Calculated properties

monoclinic ZrO2 (space group P21/c), Cl on O's site next to Mg on Zr's site, charge -2, spin 1/2, on the O site with 3 Zr at a mean 2.09 Å, about C1 symmetry, nucleus: Zr with 7 O at 2.03 to 2.28 Å, 3.98 Å from the atom with the most spin / PBEsol on HSE06 geometries (remark: hardly checked against measurements for such a metal; the orbital term is left out, and may be large; the isotropic part lacks core polarization) / ⁹¹Zr anisotropic hyperfine coupling constant b (A∥ = a + 2b): 1.26 MHz
hafnium zirconate (space group Pc), complex formed by a tungsten substitutional on hafnium and a nitrogen substitutional on oxygen, polar orthorhombic phase, Hf and Zr in alternate (001) planes, charge -1, spin 1, on the O site with 2 Hf and 2 Zr at a mean 2.19 Å, about C1 symmetry, nucleus: Zr with 6 O at 2.07 to 2.27 Å and 1 N at 2.09 Å, 3.4 Å from the atom with the most spin / r²SCAN on HSE06 geometries (remark: hardly checked against measurements for such a metal; the isotropic part lacks core polarization; in a test radical the isotropic part was over 25% off the all-electron value) / ⁹¹Zr anisotropic hyperfine coupling constant b (A∥ = a + 2b): 0.43 MHz